First-principles data

When an H atom (of a hydroxyl; nearest O at 0.963 and 2.88 Å; its O has In at 2.15 Å (which has 6 O), In at 2.23 Å (5 O)) at interstitial H (charge -1; as a hydroxyl; nearest metals In at 2.7 Å, In at 2.8 Å, Ga at 3.2 Å, In at 3.5 Å and Zn at 3.5 Å) in a-InGaZnO4 (cooling rate 270 K/ps) is calculated with HSE06 on r²SCAN geometries (remark: such values missed their lab check, which had only other elements; a learned potential made the glass; it may ionize in a larger cell; metals trap two of the electrons, and in HSE06 such forms are almost never as stable as charge +1), the nuclear quadrupole coupling constant C_Q of ²H is 0.319 MHz and the electric-field-gradient (EFG) asymmetry η is 0.03.